Simulation summary

1. VNbO5 (P4/nmm): DFT-LDA (remark: doubtful: it relaxed to a cell whose proportions differ from the given one's by over 8%) atomic volume 12.5 Å^3/atom